Calculated properties

crystal, system, method, remark, result
non-crystalline In2O3, "In atom (bonded to 6 O; 3.66 Å from the defect) at an O vacancy (charge 0; the missing O was bonded to 3 In; nearest metals In at 1.9 Å, In at 2.4 Å, In at 3.1 Å, In at 3.7 Å and In at 3.8 Å)", LAK on r2SCAN geometries, "such values missed their lab check, which had only other elements; a learned potential made the glass; the structure isn't a minimum in HSE06; it may ionize in a larger cell; includes a lasting rearrangement of the glass", ¹¹⁵In NQCC (C_Q) -150 MHz
non-crystalline InGaZnO4, "In atom (bonded to 5 O; to 6 O without the defect; 2.43 Å from the defect) at an O vacancy (charge +2; the missing O was bonded to 2 In, 1 Ga and 1 Zn; nearest metals Ga at 2.1 Å, In at 2.4 Å, Zn at 2.6 Å, In at 2.8 Å and Zn at 3.2 Å)", r²SCAN, "such values missed their lab check, which had only other elements; a learned potential made the glass; includes a lasting rearrangement of the glass", ¹¹⁵In NQCC (C_Q) 237 MHz; η_Q 0.60
amorphous In-Ga-Zn-O (In:Ga:Zn = 3:1:1), "In atom (bonded to 6 O at 2.14 to 2.30 Å), non-defective cell, melt-quench realization 2", r²SCAN, "such values missed their lab check, which had only other elements; a learned potential made the glass", ¹¹⁵In NQCC (C_Q) 162 MHz; η_Q 0.29
amorphous In-Ga-Zn-O (In:Ga:Zn = 10:1:1), "In atom (bonded to 6 O at 2.07 to 2.43 Å), non-defective cell, melt-quench realization 3", HSE06 on r2SCAN geometries, "such values missed their lab check, which had only other elements; a learned potential made the glass", ¹¹⁵In NQCC (C_Q) -210 MHz
a-InZnO (In:Zn = 2:1), "In atom (bonded to 6 O at 2.03 to 2.32 Å), non-defective cell, melt-quench realization 1", LAK on r2SCAN geometries, "such values missed their lab check, which had only other elements; a learned potential made the glass", ¹¹⁵In NQCC (C_Q) -247 MHz
a-InGaO (In:Ga = 3:1), "In atom (bonded to 6 O at 2.07 to 2.38 Å), non-defective cell, melt-quench realization 2", r²SCAN, "such values missed their lab check, which had only other elements; a learned potential made the glass", ¹¹⁵In NQCC (C_Q) 113 MHz; η_Q 0.13
amorphous In-Ga-Zn-O (In:Ga:Zn = 5:1:6), "In atom (bonded to 6 O; to 5 O without the defect; 2.49 Å from the defect) at interstitial H (charge -1; as a hydroxyl; nearest metals In at 2.5 Å, In at 2.6 Å, Zn at 2.6 Å, Zn at 2.7 Å and In at 2.9 Å)", HSE06 on r2SCAN geometries, "such values missed their lab check, which had only other elements; a learned potential made the glass; it may ionize in a larger cell; metals trap two of the electrons, and in HSE06 such forms are almost never as stable as charge +1; includes a lasting rearrangement of the glass", ¹¹⁵In NQCC (C_Q) 159 MHz
amorphous In-Ga oxide (In:Ga = 2:1), "In atom (bonded to 6 O at 2.09 to 2.47 Å), defect-free, quenched sample 1", r2SCAN with semicore states, "such values missed their lab check, which had only other elements; a learned potential made the glass", ¹¹⁵In NQCC (C_Q) -260 MHz